Calculated properties

At the r2SCAN meta-GGA level, orthorhombic Sc2Ge [Pnma] shows an average partial charge on scandium by Bader partitioning of 1.16 e and an average partial charge on germanium by Bader partitioning of -2.32 e.